DFT results

| compound | space group | system | functional | result |
|---|---|---|---|---|
| romarchite (OSn) | - | fluorine on the oxygen site adjacent to an interstitial hydrogen atom, charge state +2, C1 symmetry | PBEsol at r²SCAN's lattice | bond length r(H–O) at the defect centre (72-site cell, one-point Brillouin-zone sampling) 1.002 Å; length of the shortest F–Sn bond at the defect center in a supercell of 72 lattice sites with single-k-point sampling 2.276 Å |
| hexagonal La₂O₃ | P3̄m1, #164 | strontium on the lanthanum site adjacent to an interstitial hydrogen atom, charge state 0, C1 symmetry | PBEsol at r²SCAN's lattice | H-O bond distance at the defect site 0.993 Å; H···O distance from the defect H atom to the nearest acceptor it points toward 1.961 Å |
| ferroelectric orthorhombic HfO₂ | - | yttrium on the hafnium site adjacent to an interstitial hydrogen atom, charge state 0, C1 symmetry | RPBE at r²SCAN's lattice | H-O bond distance at the defect site 0.979 Å; H···O distance from the defect H atom to the nearest acceptor it points toward 1.936 Å |
| rutile GeO₂ | - | silicon on the germanium site adjacent to an interstitial hydrogen atom, defect charge +1, Cs point symmetry | RPBE at r²SCAN's lattice | H-O bond distance at the defect site 0.998 Å; H···O distance from the defect H atom to the nearest acceptor it points toward 1.874 Å; average Si–O bond length over 3 bonds to the defect Si 1.752 Å |